DFT results

## hexagonal AmCl3 (americium(III) chloride) (P63/m, hexagonal)
LDA+U results
theoretical band gap: 1.14 eV

## TiSn2PtSe8 (P1), neutral Se interstitial, 24-atom cell
r2SCAN+rVV10 results
density of states within about 0.4 eV of the Fermi level: 0.159 states/eV per atom